Simulation summary

The (110) surface of Fe4Co3Pd in I41/amd (4.1-Å-thick slab) was studied in DFT-PBEsol, where its magnetization M equals 2.1 μ_B/atom.
The (010) surface of HfTi4N5 in Immm (4.3-Å-thick slab) was studied in DFT-r2SCAN, where its WF equals 2.6 eV.
Within DFT-HSE06, CaGe3S4 in Pm is found to have a computed largest energy gap near the Fermi level of 1.091 eV and a computed energy separation between the highest filled and lowest empty states of 1.091 eV.
Within MS0, TaCo4 in I4/m is found to have a magnetization M of 1.1 μ_B/atom.